DFT results

B2AsN (#115) | PBEsol | transverse speed of sound in a polycrystal: 6.012 km/s | elastic Debye temperature: 931.5 K
HgF2 (Fm-3m) | PBEsol (remark: doubtful) | transverse speed of sound in a polycrystal: 1.221 km/s